Calculations on BiIn3O6 (R3, No. 146) (+2% uniaxial strain along [11-20]) with DFT-PBE yield an energy relative to the unstrained cell of 2.444 meV/atom and a uniaxial stress, positive in tension of 2.927 GPa. Calculations on TiSiO4 (Cmmm) (+1.5% biaxial strain in the (001) plane) with vdW-DF-cx yield an energy relative to the unstrained cell of 5.582 meV/atom and a mean in-plane stress, positive in tension of 6.265 GPa. With DFT (LDA), we obtain for Sn2SeTe (Amm2) (-1.5% biaxial strain in the (001) plane) an energy relative to the unstrained cell of 5.401 meV/atom and a mean in-plane stress, positive in tension of -2.157 GPa. Calculations on MoCrS4 (P-6m2, No. 187) (+1.2% biaxial strain in the (0001) plane) with PBE+D3(BJ) yield an energy relative to the unstrained cell of 3.944 meV/atom and a mean in-plane stress, positive in tension of 3.137 GPa. With MACE-MPA-0 (machine-learned potential), we obtain for RbSn2PCl6 (P4/mmm, No. 123) (-1.2% biaxial strain in the (100) plane) an energy relative to the unstrained cell of 1.831 meV/atom and a mean in-plane stress, positive in tension of -0.768 GPa. With DFT-PBEsol, we obtain for SiGe (P-3m1, No. 164) (+1.2% biaxial strain in the (0001) plane) an energy relative to the unstrained cell of 3.780 meV/atom and a mean in-plane stress, positive in tension of 2.324 GPa. With DFT-PBE, we obtain for K2HgO2 (I4/mmm, No. 139) (-3% biaxial strain in the (110) plane) an energy relative to the unstrained cell of 12.20 meV/atom and a mean in-plane stress, positive in tension of -3.280 GPa. With rev-vdW-DF2, we obtain for 2H-tungsten ditelluride (P63/mmc, No. 194) (+2.4% biaxial strain in the (0001) plane) (remark: doubtful) an energy relative to the unstrained cell of 13.28 meV/atom. With PET-OMat-S (machine-learned potential), we obtain for Pb5STe4 (I4/mmm) (-1.5% biaxial strain in the (001) plane) an energy relative to the unstrained cell of 5.208 meV/atom and a mean in-plane stress, positive in tension of -1.706 GPa. Calculations on beta-tridymite silica (P63/mmc, No. 194) (+0.8% uniaxial strain along [0001]) with non-SCC DFTB (tight binding) yield an energy relative to the unstrained cell of 0.679 meV/atom and a uniaxial stress, positive in tension of 1.690 GPa. Calculations on TiTaC2 (R3m, No. 160) (+2% biaxial strain in the (0001) plane) with PET-MAD-S 1.6 (machine-learned potential) yield an energy relative to the unstrained cell of 11.33 meV/atom and a mean in-plane stress, positive in tension of 6.512 GPa. Calculations on WMoO6 (P4cc, No. 103) (-1% biaxial strain in the (100) plane) with DFT-PBE yield an energy relative to the unstrained cell of 1.076 meV/atom and a mean in-plane stress, positive in tension of -1.339 GPa.